Q: What does DFT (LDA) give for CdHgV$_{2}$O$_{7}$ in No. 5 (remark: doubtful)?
A: The mean nearest-neighbour (NN) spacing is 1.777 angstrom, the unit-cell parameter a is 6.993 angstrom, the lattice constant b is 8.830 angstrom, the lattice constant c is 4.964 angstrom and the cell angle beta (conventional cell) is 103.0 degrees.

Measurements on unstrained BP (zincblende, F-43m) find a static permittivity of 11 (300 K).
Q: What does DFT-PBE give for c-BP ((001) in-plane biaxial strain of +2.4%)?
A: The ε$_{s}$ is 9.3.